Simulation summary

DFT (r2SCAN) gives LaRu3SiB (P-6m2, No. 187) a formation energy of -0.54 eV atom⁻¹.
r2SCAN+rVV10 gives Rb3Y2Cl9 (P321, No. 150) a formation energy of -2.55 eV atom⁻¹.